WC gives Sc4Li2AlGa3 [Amm2] (remark: doubtful: it includes the strain energy of another functional's geometry) an E_f of -0.41 eV/atom. r²SCAN+D3(BJ) gives Sn5S6 [C2/m] an E_f of -0.51 eV/atom. r2SCAN meta-GGA gives FeRhAl2 [P4/mmm] an E_f of -0.67 eV/atom. DFT-LDA predicts that Ti2CSb [P63/mmc] (remark: doubtful: it includes the strain energy of another functional's geometry) has an E_f of -0.77 eV/atom. rev-vdW-DF2 predicts that BiTe2Cl4 [P-1] has an E_f of -0.76 eV/atom. AM05 predicts that LiGaSe2 [I-42d] (remark: doubtful: it includes the strain energy of another functional's geometry) has an E_f of -0.88 eV/atom. r2SCAN meta-GGA gives TaMnFe2Co4As4 [Pm] an E_f of -0.22 eV/atom. DFT (PBEsol) predicts that Fe2PdAl2B2 [Cmmm] has an E_f of -0.57 eV/atom. r2SCAN meta-GGA gives Cs2TlAs [P21/m] an E_f of -0.45 eV/atom. r²SCAN+D3(BJ) predicts that a freestanding sheet of HfZr2S3Se3 [Cm] (1-layer) has an E_f of -1.64 eV/atom. PET-OMAD-S (machine-learned potential) gives NbW4S10 [Cm] (remark: doubtful: it includes the strain energy of another functional's geometry) an E_f of -0.96 eV/atom. Measurements on ZrO2 (monoclinic, P21/c) find a formation enthalpy of -1080 kJ/mol (298 K). DFT (PBEsol) predicts that orthorhombic-I ZrO2 [Pbca] has an E_f of -3.51 eV/atom. r²SCAN+D3(BJ) predicts that ScTiPt [P-62m] has an E_f of -0.94 eV/atom. PET-OMAD-S (machine-learned potential) predicts that Y4PtIn3 [P4/mmm] has an E_f of -0.71 eV/atom. LAK gives Zr3Ir2PdAl3 [P-62m] an E_f of -0.97 eV/atom. DFT (PBEsol) predicts that Y5SnSe4 [I4/m] has an E_f of -1.67 eV/atom. PET-OMAD-S (machine-learned potential) predicts that MoPd5 [P-62m] has an E_f of -0.10 eV/atom. vdW-DF3-opt1 predicts that NbV2C [Cmcm] (remark: doubtful: it includes the strain energy of another functional's geometry) has an E_f of -0.42 eV/atom. HSE06 hybrid DFT gives ordered Cu2CdSiTe1.5S2.5 [Pm] an E_f of -0.46 eV/atom. r2SCAN meta-GGA predicts that Sr4Pd8Bi3Sb [Fmm2] has an E_f of -0.69 eV/atom. DFT (PBEsol) predicts that Sr4Cd2Bi3Sb [Cm] has an E_f of -0.77 eV/atom. r²SCAN+D3(BJ) predicts that Hf2PtSe4Te2 [Cm] has an E_f of -0.97 eV/atom. DFT (PBEsol) predicts that ordered Cd0.2Hg0.8S [I-4] has an E_f of -0.26 eV/atom. DFT (PBEsol) gives CrRh [Cmmm] an E_f of -0.07 eV/atom. r2SCAN meta-GGA gives Y3Pt2PdIn2Sn [Amm2] an E_f of -1.11 eV/atom. HSE06 hybrid DFT predicts that Cs2In2As2O [C2/m] has an E_f of -0.82 eV/atom. r²SCAN+D3(BJ) gives ordered NaInAs0.75P0.25 [P1] (remark: doubtful: it includes the strain energy of another functional's geometry) an E_f of -0.48 eV/atom. OFR2 gives ordered Ge0.375Sn0.625 [Fmm2] (remark: doubtful: it includes the strain energy of another functional's geometry) an E_f of 0.05 eV/atom. r²SCAN+D3(BJ) predicts that SnPt2STe5 [Cm] has an E_f of -0.31 eV/atom. HSE06 hybrid DFT gives RbScTe2 [R-3m] an E_f of -1.45 eV/atom. r2SCAN meta-GGA predicts that Sc3Cu2 [P4/mmm] has an E_f of -0.21 eV/atom. optB88-vdW gives TaTi2Mo5 [P42/mmc] (remark: doubtful: it includes the strain energy of another functional's geometry) an E_f of -0.13 eV/atom.